## Cs2(ClO4)2·H2O (space group P1)
r²SCAN+rVV10 results
volume per atom: 16.2 A^3/atom

## pyrochlore Sc₂Mn₂O₇
DFT-r2SCAN results
volume per atom: 10.0 A^3/atom

## KBi2OF5 (space group Cccm)
DFT-PBE results
volume per atom: 16.7 A^3/atom

## rhombohedral Mg₇LaKAs₆ (space group #146)
DFT-r2SCAN results
volume per atom: 23.9 A^3/atom

## TlAuCl2 (space group I4/mcm)
DFT-r2SCAN results
volume per atom: 28.4 A^3/atom

## monoclinic TaLi₂SbO₆ (space group #13)
DFT-r2SCAN results
volume per atom: 11.0 A^3/atom

## tetragonal Co₂GdB₂ (space group #139)
DFT-r2SCAN results
volume per atom: 12.0 A^3/atom

## trigonal Al₂Bi₂Na₂O₇ (space group #147)
DFT-r2SCAN results
volume per atom: 15.2 A^3/atom